PBEsol predicts that neutral Sc on the Ga site in Sc2Rh4ZnGa in P4/mmm (32-atom cell) has a near-Fermi-level density of states (DOS, window half-width ≈ 0.4 eV) of 0.325 states/eV per atom.
PET-OMAD-S (machine-learned potential) predicts that Pt8Au in Immm has a formation energy from the elements of 0.03 eV atom⁻¹.
LDA predicts that a neutral interstitial H atom in Ge2Sb4STe7 in Cm (42-atom cell, from the pure elements) (remark: doubtful: it includes the strain energy of another functional's geometry) has an energy of formation of 0.09 eV.
r2SCAN predicts that Zn replacing Cd (site 3 of 4) in Cd2SeTe in Cm (1 in 16) has a ΔE_sub of 0.06 eV.
HSE06 predicts that Ti replacing Y in YSc4Hf in Amm2 (1 in 6) has a near-Fermi-level density of states (DOS, window half-width ≈ 0.4 eV) of 1.116 states/eV per atom.
PET-OMat-S (machine-learned potential) gives Cs replacing Rb in Rb2PtH6 in Fm-3m (1 in 16) a ΔE_sub of 0.04 eV.
PBEsol gives the (001) facet of Nb4CrN5 in I4/m (4.3 Å film) a specific surface energy of 1.25 J/m^2.
PET-OMat-S (machine-learned potential) predicts that Mn2ZnAl in P4/mmm has a K_0 of 107 GPa.
PBEsol+SOC gives the (100) surface of UCu2Ge2 in I4/mmm (7.9 Å film) a specific surface energy of 1.81 J/m^2.
PBEsol predicts that IrBiS in Pca21 has a calculated E_g (direct) of 0.921 eV.
r²SCAN+D3(BJ)-ATM gives a neutral interstitial N atom in Nb3Rh7 in P-1 (30-atom cell, Nb-rich) (remark: doubtful: it includes the strain energy of another functional's geometry) an energy of formation of -0.33 eV.
r2SCAN gives the (001) facet of Zr8CN2 in C2/m (4.9 Å film) a near-Fermi-level density of states (DOS, window half-width ≈ 0.2 eV) of 1.054 states/eV per atom.